Computed values

[PBEsol on r²SCAN+rVV10 geometries] substrate-free HfO2 film with a thickness of 6 cation layers, cut parallel to the (001) plane of the polar Pca21 crystal, polar axis c, with 2 H2O taken up on each face per 26 Å² cell, faces named by its polarization as cut (remark: not checked against measurements; the film left that phase as it relaxed, and what it became depends on the search; sensitive to the arrangement of H): vacuum level at the polarization's positive face minus that at its negative face = -0.45 eV